Calculations on NpCl6 (R-3) with r2SCAN+rVV10 yield a conduction-band effective mass of 15.00 m_0.
As measured, CdSe (wurtzite, P63mc) has an electron mass of 0.13 m_e (300 K). With r2SCAN+rVV10, we obtain for CdSe (Pmmn) a conduction-band effective mass of 0.14 m_0.
Calculations on LiRb2Sb2Ti (Ibam) with r2SCAN+rVV10 yield a conduction-band effective mass of 1.50 m_0.
With r2SCAN+rVV10, we obtain for K4S8ScY3 (R-3m) a conduction-band effective mass of 0.78 m_0.
With r2SCAN+rVV10, we obtain for Br2Cs2I4Re (C2/m) a conduction-band effective mass of 7.20 m_0.
With DFT-r2SCAN, we obtain for Eu2SiS4 (P21/m) a conduction-band effective mass of 0.63 m_0.
Calculations on AuF6Hf (I4/mmm) with DFT-r2SCAN yield a conduction-band effective mass of 1.20 m_0.
Calculations on C14H16MnN2O6 (P2_1/c) with r2SCAN+rVV10 yield a conduction-band effective mass of 5.50 m_0.